Calculations on the reaction RuCl4* → RuCl3* + Cl* on Ru(0001) precovered with 5.9 Cl per nm² (1.02 nm² cell) with optB88-vdW//rev-vdW-DF2 (remark: the same calculation in rev-vdW-DF2 missed its lab check on clean surfaces' barriers; an adsorbed state may be short-lived; the barrier may be too high, as the path starts above the reactants' lowest state; only an estimate, as no saddle converged) yield an activation energy (E_a) relative to the adsorbed reactant state of 0.58 eV.
Calculations on the reaction Ir(Me-amd)(CO)2* → Ir(CO)2* + Me-amd* on Ir(111) precovered with 7.4 Si per nm² (1.61 nm² cell, Me-amd: N,N'-dimethylacetamidinate) with RPBE//rev-vdW-DF2 (remark: the surface itself rearranges; the barrier may be far too high, as the path may not begin at the reactant's lowest pose; the path may rise further; only an estimate, as no saddle converged) yield an activation energy (E_a) relative to the adsorbed reactant state of 1.20 eV.
With rev-vdW-DF2, we obtain for the reaction Rh(CH2CHCHCH2)(Cp)* → Rh(CH2CHCCH2)(Cp)* + H* on Rh(211) precovered with 1.7 (Cp) per nm² (periodic surface cell of 1.78 square nanometres) (remark: this method missed its lab check on clean surfaces' barriers; the layer rearranges into a higher form than its reference, and a lower one may exist; the search may have missed a lower arrangement of the layer) an activation energy (E_a) relative to the adsorbed reactant state of 0.62 eV and an E_TS relative to the gas-phase reactant of -2.12 eV.
Calculations on the reaction MoH2Cp2* → MoHCp2* + H* on Mo(110) precovered with 10.3 CO per nm² (periodic surface cell of 1.75 square nanometres) with optB88-vdW//rev-vdW-DF2 (remark: the same calculation in rev-vdW-DF2 missed its lab check on clean surfaces' barriers; an adsorbate's ring lies on the surface, and has nearly left its metal; an adsorbed state may be short-lived) yield an activation energy (E_a) relative to the adsorbed reactant state of 0.73 eV.
Calculations on the reaction Co(acac)2* → Co(acac)* + acac* on Co/Si-terminated CoSi(100) precovered with 1.9 acac per nm² (1.56 nm² cell, acac: acetylacetonate) with rev-vdW-DF2 (remark: this method missed its lab check on clean surfaces' barriers; a lower path may have been missed; only an estimate, as no saddle converged) yield an activation energy (E_a) relative to the adsorbed reactant state of 2.65 eV and an E_TS relative to the gas-phase reactant of 1.65 eV.
Calculations on splitting of chemisorbed SiI4 into adsorbed SiI3 and an iodine adatom on Si-terminated Mo5Si3(110) with rev-vdW-DF2 (remark: this method missed its lab check; the barrier may be too low, as DFT didn't follow the whole path; it probably has a faster way to split) yield an activation energy (E_a) relative to the adsorbed reactant state of 0.27 eV and an E_TS relative to the gas-phase reactant of -2.45 eV.
Calculations on splitting of chemisorbed AlHF into adsorbed AlF and a hydrogen adatom on Al-terminated NiAl(100) with optB88-vdW//rev-vdW-DF2 (remark: the same calculation in rev-vdW-DF2 missed its lab check) yield an activation energy (E_a) relative to the adsorbed reactant state of 0.38 eV.
Calculations on the reaction CH3CH2CH2CH2* → CH3CH2CH2CH* + H* on Si-terminated TiSi(210) (axes b < c < a) with RPBE//rev-vdW-DF2 (remark: the barrier may be too low, as DFT didn't follow the whole path) yield an activation energy (E_a) relative to the adsorbed reactant state of 0.84 eV.
Calculations on the reaction Me-amd* → CH3CNCH3* + CH3N* on Sc/Si-terminated ScSi(010) (axes c < a < b) (Me-amd: N,N'-dimethylacetamidinate) with RPBE//rev-vdW-DF2 (remark: the surface itself rearranges; the barrier may be too low, as DFT didn't follow the whole path) yield an activation energy (E_a) relative to the adsorbed reactant state of 2.02 eV.
Calculations on the reaction Ti(CH3CH(CH3)O)4* → Ti(CH3CH(CH3)O)3* + CH3CH(CH3)O* on Si-terminated C54-TiSi2(111) precovered with 8.8 Si per nm² (periodic surface cell of 1.82 square nanometres) with RPBE//rev-vdW-DF2 (remark: the search may have missed a lower arrangement of the layer; the path may rise further; only an estimate, as no saddle converged; the reactant is unbound in this method, so this means little) yield an activation energy (E_a) relative to the adsorbed reactant state of 0.21 eV.
With RPBE//rev-vdW-DF2, we obtain for the reaction Ni(CH2CHCH2)(Cp)* → Ni(CH2CHCH2)* + (Cp)* on Ni/Si-terminated NiSi(111) precovered with 4.3 I per nm² (periodic surface cell of 1.16 square nanometres) (remark: the layer rearranges into a higher form than its reference, and a lower one may exist; DFT didn't follow the whole path; the reactant is unbound in this method, so this means little) an activation energy (E_a) relative to the adsorbed reactant state of 1.05 eV.
Calculations on the elementary step WCl* → W* + Cl* over the silicon-terminated (112) facet of tetragonal WSi2 with iodine preadsorbed at 4.8 atoms nm⁻² (periodic surface cell of 1.24 square nanometres) with RPBE//rev-vdW-DF2 (remark: the saddle has no imaginary mode on a rigid slab; the surface itself rearranges; the layer rearranges into a higher form than its reference, and a lower one may exist) yield an activation energy (E_a) relative to the adsorbed reactant state of 0.49 eV and a change in apparent activation energy relative to the clean surface, both measured from the gas phase of 0.32 eV.
Calculations on the dissociation of adsorbed CH3NH2 into adsorbed CH2NH2 and H on the Si/Ti-terminated Ti5Si3(0001) surface with optB88-vdW//rev-vdW-DF2 (remark: the same calculation in rev-vdW-DF2 missed its lab check; the program warned about an electronic state) yield an activation energy (E_a) relative to the adsorbed reactant state of 0.62 eV and an E_TS relative to the gas-phase reactant of -0.82 eV.
With RPBE//rev-vdW-DF2, we obtain for the dissociation of adsorbed CH3C(CH)C(CH)CH3 into adsorbed CH3C(C)C(CH)CH3 and H on the Al/Ru-terminated RuAl(110) surface an activation energy (E_a) relative to the adsorbed reactant state of 0.13 eV.
With RPBE//rev-vdW-DF2, we obtain for the reaction Si2H6* → SiH3SiH2* + H* on Si-terminated NiSi2(111) precovered with 15.6 Si per nm² (1.15 nm² cell) (remark: the reactant is unbound in this method, so this means little) an activation energy (E_a) relative to the adsorbed reactant state of 0.83 eV.
With RPBE//rev-vdW-DF2, we obtain for the reaction Cu(P(CH3)3)(acac)* → Cu(P(CH3)3)* + acac* on Al-terminated θ-CuAl2(001) precovered with 8.2 O per nm² (1.83 nm² cell, acac: acetylacetonate) (remark: the surface itself rearranges; the layer rearranges into a lower form than its reference; it may split as it lands; the layer has a lower arrangement that the search missed; the saddle has no imaginary mode on a rigid slab; counts from the reactant's rearranged layer; the search may have missed a lower arrangement of the layer; the saddle is mainly another motion than the bond's breaking) an activation energy (E_a) relative to the adsorbed reactant state of 0.09 eV.
With r²SCAN+rVV10//rev-vdW-DF2, we obtain for the reaction SiN(C(CH3)(NCH3))(CH3)* → Me-amd* + Si* on Co/Si-terminated CoSi2(110) (Me-amd: N,N'-dimethylacetamidinate) (remark: the same calculation in rev-vdW-DF2 missed its lab check) an activation energy (E_a) relative to the adsorbed reactant state of 0.81 eV.
With r²SCAN+rVV10//rev-vdW-DF2, we obtain for the reaction SiFCH3* → CH3* + SiF* on Si-terminated HfSi(210) (axes b < c < a) (remark: the same calculation in rev-vdW-DF2 missed its lab check) an activation energy (E_a) relative to the adsorbed reactant state of 1.45 eV.
With optB88-vdW//rev-vdW-DF2, we obtain for CH3N(CH3)NH* dissociation into N(CH3)2* and NH* on the Hf/N-terminated HfN(100) surface (remark: the same calculation in rev-vdW-DF2 missed its lab check) an activation energy (E_a) relative to the adsorbed reactant state of 0.70 eV.
With optB88-vdW//rev-vdW-DF2, we obtain for breakdown of CCHCH2CHCCHCO already adsorbed on platinum (111) into CHCCHCH2CHC* and CO* (remark: the same calculation in rev-vdW-DF2 missed its lab check) an activation energy (E_a) relative to the adsorbed reactant state of 1.09 eV.